Computed values

| compound | system | theory | a_iso(¹⁴N) [MHz] | axial part b of the ¹⁴N hyperfine interaction (A∥ = a_iso + 2b) [MHz] | e²Qq/h (¹⁴N) [MHz] | Voronoi spin population of the atom [electrons] |
|---|---|---|---|---|---|---|
| aluminium nitride | pair made of a native nitrogen interstitial and scandium at the aluminum position, charge +1, spin 1, about Cs symmetry, nucleus: N with 4 Al at 1.84 to 1.91 Å, 2.72 Å from the atom with the most spin, mean of 2 alike | DD-PBE0 on HSE06 geometries | 2.75 | 0.89 | -0.57 | 0.029 |